| Formula | Symmetry | System | Functional | Result |
|---|---|---|---|---|
| RbI | P63/mmc | at 1 GPa | PBE+D3 | elastic constant C33 23.49 GPa; elastic constant C44 9.02 GPa |
| RbKNb$_{2}$O$_{6}$ | P4/mmm | - | DFT (PBEsol) | elastic constant C33 407.2 GPa; elastic constant C44 98.67 GPa; Poisson's ratio (Hill average) 0.236; longitudinal speed of sound in a polycrystal 8.172 km/s; transverse speed of sound in a polycrystal 4.803 km/s; elastic Debye temperature 676.5 K |
| wurtzite MgS | P6$_{3}$mc | - | DFT-LDA | elastic constant C33 85.87 GPa; elastic constant C44 18.67 GPa |
| Zn$_{2}$SSe | P$\bar{4}$m2 | - | DFT (PBE) | elastic constant C33 87.94 GPa; elastic constant C44 40.66 GPa; Poisson's ratio (Hill average) 0.296; longitudinal speed of sound in a polycrystal 4.750 km/s; transverse speed of sound in a polycrystal 2.556 km/s; elastic Debye temperature 303.9 K |